Calculations on surface-bound SiClI₃ on silicon-terminated TaSi₂(101̄2) with detailed balance with unit sticking on optB88-vdW//rev-vdW-DF2 (remark: the same calculation in rev-vdW-DF2 missed its lab check on binding energies) yield a lg(k_des/s⁻¹) at T = 200 °C of 9.6, a lg(k_des/s⁻¹) at T = 300 °C of 10.8 and a lg(k_des/s⁻¹) at T = 400 °C of 11.7. Calculations on an O atom (bonded to 2 Ga and 1 Zn; 3.17 Å from the defect) at interstitial H (charge -1; as H on metal; nearest metals Ga at 1.7 Å, Ga at 1.8 Å, Ga at 2.5 Å, In at 2.8 Å and Ga at 3.2 Å) in a-InGaZnO₄ (cooling rate 270 K/ps) with r²SCAN (remark: not checked against measurements; a learned potential made the glass; usually not the lowest form at this charge; includes a lasting rearrangement of the glass; without the cell's charged background, about 0.2 eV higher per unit of positive charge; with the core hole its sign may differ) yield an initial-state O 1s binding energy relative to the average for oxygen in the defect-free film of -0.64 eV and an initial-state O 1s core-level shift (CLS) from the same atom's binding energy in the pristine structure of -0.07 eV. With CCSD(T)//ωB97X-D3(BJ), we obtain for the gas-phase EI fragmentation Co(C₂H₄) + e⁻ → [C₂H₄]⁺ + Co + 2e⁻ (remark: not checked against measurements; a ground state's spin is unsure) a thermochemical threshold at 0 K of 11.47 eV. With rev-vdW-DF2//r²SCAN+rVV10, we obtain for initially pristine α-MoO₃(010) after substitution of 2 F for each of 3.1 O atoms per nm² (1.29 nm² surface cell) (remark: a rebuilt layer, which a real surface needn't reach; the slab may be too thin) a shift of the vacuum level from the unmodified surface, relative to the potential deep in the slab of -0.36 eV. With HSE06, we obtain for an O vacancy near the interface of amorphous Al2O3 on amorphous InGa3Zn2O8 (5.0 Å into the amorphous InGa3Zn2O8 from interface 2, at a site bonded to 2 Ga + 2 Zn, Fermi level at the VBM of amorphous InGa3Zn2O8, against O2 molecules) (remark: one site in one model; not checked against measurements) a defect formation energy in charge state +1 of 1.33 eV and a defect formation energy in charge state 0 of 3.78 eV. With RPBE, we obtain for a silicon dangling bond back-bonded to three carbon atoms near the interface of SiO₂ with the (112̄0) face of 4H-SiC (0.8 Å into the 4H-SiC from interface 2, total charge 0, reaction: Si-H → H in one of that atom's back bonds) (remark: one path at one site in one model; an end point may not be fully relaxed; the same calculation in HSE06 missed its lab check) an ETS − EIS of 3.20 eV, a reverse reaction barrier of 0.18 eV and a ΔE = E_final − E_initial of 3.02 eV. With r²SCAN + harmonic transition-state theory, we obtain for interstitial carbon (Cᵢ) diffusion in IrSi (Pnma) (fastest direction: [001], at 1 bar CH₄ and 1 bar H₂, dilute limit, compound formation neglected) (remark: not checked against measurements) a log10 permeability in atoms/(m·s) at 100 °C of -40.3, a log10 permeability in atoms/(m·s) at 400 °C of -9.9 and a log10 permeability in atoms/(m·s) at 800 °C of 4.4. With r²SCAN+rVV10, we obtain for the band of the torsion of OH bonded to Mo (one mode per cell) at the reacting site after the step O-MoCl4* + H2O → O-MoCl3(OH)* + HCl (earlier: MoCl5 binds at O-H and loses Cl as HCl) on hydroxylated α-cristobalite SiO₂(101) (single silanols, 4.9 OH/nm²) (cell area 1.6 nm²) (remark: not checked against measurements; the product may have lower forms; less sure, as it couples to atoms that were held) an infrared band strength per cell for out-of-plane polarisation of 61 km/mol. Calculations on the reaction Si-CH3 + HF → Si-F + CH4 of one molecule with one Si-CH3 bond in methylated silica glass (SiCOH) with three Si atoms per methyl group (simulation cell Si₃₀C₁₀O₅₅H₃₀) (site selected as typical, Si–C distance 1.84 Å, first shell of 3 O and 1 C for the attacked Si, 3 H and 1 Si for the leaving C, Si–C–neighbor angles 111°, 111°, 111°) with r²SCAN+rVV10 (remark: this method missed its lab check on reaction energies; the glass is a bond-switching model) yield an E_products − E_reactants (free molecule and empty glass as reactants, byproduct removed to the gas phase) of -1.51 eV. With optB88-vdW//r²SCAN+rVV10, we obtain for the reaction [C4H9S]* + Hf(OtBu)4 → OtBu* + [C4H9S]Hf(OtBu)3 (Hf(OtBu)4 = tetrakis(tert-butoxo)hafnium) at a full inhibitor layer of butanethiol (bound by BuSH → C4H9S* + ½ H2; 5.7 per nm²) on bare Ru(0001) (1.57 nm² cell) (remark: not checked against measurements; a surface atom is drawn up, over an unknown barrier; an inhibitor lifts off the surface, over an unknown barrier; from a constrained structure, not a true saddle) a saddle-point energy relative to the isolated reactants of 6.84 eV and an activation energy from the adsorbed state of 7.92 eV. Calculations on the reaction Ir(MeCp)(cod)* → Ir(cyclo[CCH2CH2CHCHCH2CH2CH])(MeCp)* + H* on Ir(111) (cod: 1,5-cyclooctadiene) with RPBE//rev-vdW-DF2 (remark: no saddle was found on the path) yield a top of the proposed energy profile, with the gas-phase reactant as the zero of energy of 2.01 eV. Calculations on zinc at an interstitial site in Si (charge +1, spin 1/2, about Td symmetry, nucleus: Si with 4 Si at 2.36 Å, 7.08 Å from the atom with the most spin, mean of 4 alike) with PBEsol on HSE06 geometries (remark: probably depends on the cell's size; the isotropic part lacks core polarization) yield an isotropic part of the ²⁹Si hyperfine tensor of -2.99 MHz and a ²⁹Si anisotropic hyperfine parameter b (with A∥ = a + 2b) of 0.00 MHz. Calculations on symmetric [12̄10] tilt GB on the (202̄1) plane in hcp Zr with r²SCAN (remark: not checked against measurements; r2SCAN puts another bulk phase lower) yield a work of separation (W_sep) of 3.13 J/m2. Calculations on Mo(C6H6)2 adsorbed on a full inhibitor layer of butanethiol (bound by BuSH → C4H9S* + ½ H2; 5.9 per nm²), less one molecule per cell, on clean Mo(110) surface (1.54 nm² supercell) with r²SCAN+rVV10 yield a closest H···H contact between the adsorbed molecule and the inhibitor layer of 2.17 Å, a vertical distance of the precursor's Mo above the undisturbed layer's highest heavy atom of 3.5 Å and a Bader net charge of the adsorbate of 0.02 e. With r²SCAN-D4/SMD//B3LYP-D4, we obtain for the aqueous cleavage of the Si-H bond of Si-H at a corner of a ten-atom cage cut from silicon and capped with H, as on a (111) face (a cluster model of silicon) by F⁻ (explicit solvation by 3 further H2O, 1 mol dm⁻³ etchant, associative mechanism as an alternative to the lowest route found) (remark: this method missed its lab check) a Gibbs free energy barrier at 25 °C (largest rise from the reactants or any preceding minimum) of 132.2 kJ/mol. Calculations on a free pair of neutral hafnium and iridium atoms (lowest state found, referenced to the free atoms) with scalar-relativistic PBE0 (remark: not checked against measurements) yield an interatomic potential at 0.45 Å of 7328.5 eV, an interatomic potential at 0.5 Å of 5150.2 eV, an interatomic potential at 0.6 Å of 2600.5 eV, an interatomic potential at 0.7 Å of 1404.4 eV, an interatomic potential at 0.8 Å of 792.8 eV and an interatomic potential at 0.9 Å of 458.9 eV.